[PBE0-D3(BJ)//ωB97X-D3(BJ)] gas-phase dissociative ionization e⁻ + AlH2(vinyl) → AlH(vinyl) + H⁺ + 2 e⁻ (remark: not checked against measurements): thermochemical threshold energy at 0 K = 17.05 eV
[r²SCAN on r²SCAN+rVV10 geometries] unfunctionalized (10-10) face of ZnO in the wurtzite structure, N atom (in C9H24HfN3; bonded to 2 C and Hf, and to Zn of the surface; one of 2 alike) of the adsorbed product of the step Hf(NEtMe)4 → Hf(NEtMe)3* + NEtMe*, coverage 0.75 per nm² (remark: the product may have lower forms): Bader charge of N (ground state) = -1.23 e, Bader charge of N (with the core hole, counting its charge) = -1.19 e, adsorbate's gain of Bader electrons with the core hole (which overstates the charge transfer) = 0.26
[r²SCAN+rVV10] isolated slab with 6 metal-atom layers built from bulk P21/c Hf₀.₅Zr₀.₅O₂ in the (-111) orientation, Hf and Zr in alternate planes, bare, doped with 1 Sr for Hf and 1 O vacancy per 44 Å² cell, dopants in the middle layers (remark: not checked against measurements): mean effective coordination number of Sr = 6.3, mean bond length of Sr = 2.439 Å, mean Bader charge of Sr = 1.60 e, shortest distance from Sr to O vacancy = 1.65 Å, mean change in the bond vectors far from the dopants = 0.05 Å
[r²SCAN ΔSCF on r²SCAN+rVV10 geometries] Si(100)-p(2×2) (clean, buckled dimers), I atom (bonded to Si of the surface) of reacted HI (split into I (on Si) and H (on Si)), coverage 0.85 per nm² (remark: its lab check passed, but had no case like this; other products may be lower): core-level I 3d5/2 binding energy (from the vacuum level of the adsorbate-free surface, calibrated to one measured line) = 624.56 eV
[PBE0-D3(BJ)//ωB97X-D3(BJ)] the gas-phase dissociative electron attachment e⁻ + Ir(thd)(CO)2 → Ir(thd)(CO)⁻ + CO, thd: 2,2,6,6-tetramethyl-3,5-heptanedionato (remark: not checked against measurements): thermochemical threshold energy at 0 K = 1.50 eV
[r²SCAN on r²SCAN+rVV10 geometries] organosilicate glass (SiCOH) with CH3/Si = 2/3 (Si₂₇C₁₈O₄₅H₅₄ model), reaction Si-O + H2 → Si-H + H-O of one molecule with one Si-O bond, at one 1.64 Å bond picked for a low transition state, with the attacked Si bonded to 3 O and 1 C, and the leaving O to 2 Si at an angle of 127° to the bond (remark: the same calculation in r2SCAN+rVV10 missed its lab check on reaction energies; the glass is a bond-switching model): reaction energy (from the free gas and the empty glass, negative if favourable) = 1.15 eV
[r²SCAN] amorphous mixed oxide of indium, gallium and zinc in the atomic proportions 3:1:2, O vacancy (charge +1; the missing O was bonded to 2 In, 1 Ga and 1 Zn; nearest metals Ga at 1.8 Å, In at 2.2 Å, In at 2.6 Å, Zn at 2.7 Å and Ga at 3.7 Å) (remark: not checked against measurements; a learned potential made the glass; it may ionize in a larger cell; this form is never the stable one in HSE06): standard deviation of the whole ESR pattern from In, Ga and H hyperfine splittings = 104.5 mT, standard deviation of the whole ESR pattern from In, Ga and H hyperfine splittings (without the nucleus that adds most) = 22.3 mT, participation ratio of the spin (as a share of a cell of about 170 atoms) = 0.032
[GGA-PBEsol] chromium-doped wurtzite AlN (8.33% of cation sites), stress-free, one quasi-random Al44Cr4N48 cell (remark: not checked against measurements): lattice constant a = 3.128 Å, lattice constant c = 4.972 Å
[CCSD(T)//ωB97X-D3(BJ)] electron-impact fragmentation of SiH₂(NCO) gas into the cation SiH(NCO)⁺ and the atomic anion H⁻ (remark: not checked against measurements): thermochemical threshold energy at 0 K = 10.63 eV
[r²SCAN molecular dynamics] bare W(100), one impact of a neutral 15 eV He atom, incident along the normal, on a line that passes 1.36 Å from W at the top and 1.23 Å from W 1.5 Å below the top, slab at 0 K, depths below the host's highest atom, negative above it (remark: one trajectory, not a mean): kinetic energy of the projectile (at 16.3 fs) = 6.44 eV, kinetic energy of the projectile (at 17.7 fs) = 3.45 eV, kinetic energy of the projectile (at 27.6 fs) = 6.62 eV, kinetic energy of the projectile (at 36.8 fs) = 12.14 eV, kinetic energy of the projectile (at 42.1 fs) = 13.21 eV, kinetic energy of the projectile (at 49.8 fs) = 13.45 eV
[r²SCAN] amorphous In2O3, O atom (bonded to 3 In; 3.37 Å from the defect) at an O vacancy holding two H (charge 0; as two H on metals; the missing O was bonded to 4 In; nearest metals In at 2.0 Å, In at 2.1 Å, In at 2.9 Å, In at 3.2 Å and In at 3.6 Å) (remark: such values missed their lab check; a learned potential made the glass; the structure isn't a minimum in HSE06): quadrupole coupling C_Q of ¹⁷O = 6.01 MHz, field-gradient asymmetry η = 0.27
[r²SCAN] N on O's site in amorphous In-Ga-Zn oxide (In:Ga:Zn = 4:1:1), charge 0, with N bonded to Ga at 1.99 Å, Zn at 2.10 Å, In at 2.12 Å, In at 2.26 Å (remark: a learned potential made the glass): Bader charge of that N = -1.26 e
[rev-vdW-DF2] the reaction Ti(NH2)I* → TiI* + NH2* on N/Ti-terminated TiN(100): Ti-N distance in the transition state (breaking bond) = 3.24 Å, magnitude of the transition state's imaginary frequency (rigid slab) = 68 cm-1, net Bader charge on the adsorbate in the transition state = -0.31 e, zero-point correction to the forward barrier = -0.01 eV
[PBEsol on rescaled r²SCAN geometries] Ni3Si (space group Pm-3m), interstitial F, under 1 bar each of HF and H2, if no compound forms (remark: not checked against measurements): log10 of the solubility in F atoms per host atom (100 °C) = -68.4, log10 of the solubility in F atoms per host atom (400 °C) = -40.0, log10 of the solubility in F atoms per host atom (800 °C) = -26.7
[HSE06-D3(BJ) on r²SCAN+rVV10 geometries] single Ne atom on freestanding graphene with one N-substituted nanopore (six-carbon ring removed, all 6 rim C atoms replaced) (remark: r2SCAN+rVV10 missed its lab check on the few such cases measured): adsorption energy (in its physisorption well, negative if bound) = -0.048 eV
[harmonic transition-state theory on rev-vdW-DF2] reaction cyclo[C(CF3)CHC(CF3)OSiO]* → SiOC(CF3)(CHC(CF3)(O))* on Rh(111) (remark: this method missed its lab check on barriers): log10 of the forward rate constant in s⁻¹ (200 °C) = 10.5, log10 of the forward rate constant in s⁻¹ (300 °C) = 10.8, log10 of the forward rate constant in s⁻¹ (400 °C) = 11.1, log10 of the backward rate constant in s⁻¹ (300 °C) = 11.1